| compound | symmetry | theory | Debye temperature (elastic) [K] |
|---|---|---|---|
| Co4Al5Si | C2/m | PBEsol | 577.8 |
| Ga3WHf2 | R-3m, No. 166 | PBEsol | 349.8 |
| Th2NSbO | I-4m2, No. 119 | PBEsol | 270.3 |
| Sn2Ga3IrScY2 | Amm2, No. 38 | r²SCAN | 313.2 |
| Cd2SiF8 | C2/m, No. 12 | PET-MAD-S 1.6+D3(BJ) (machine-learned potential) | 282.2 |
| TaIr2Cu | I4/mmm | PBEsol | 346.6 |
| Mg4TeS3 | Cm | r²SCAN | 299.9 |
| La5PAs4 | Immm | PBEsol | 289.1 |
| Sn2FeZr3Hf3 | P-62m, No. 189 | PET-OMat-S (machine-learned potential) | 290.7 |
| AgCu3Sb4 | Cm, No. 8 | PET-OMat-S (machine-learned potential) | 191.0 |
| CoNb2Si2 | C2/m, No. 12 | PBEsol | 553.4 |
| Sc3Li5 | Cmmm, No. 65 | PBEsol | 366.5 |